Computed values

| crystal | symmetry | method | mean atomic volume [Å³/atom] |
|---|---|---|---|
| Hf₂PtSe₆ (hafnium platinum selenide) | P-3m1, #164 | rVV10 | 25 |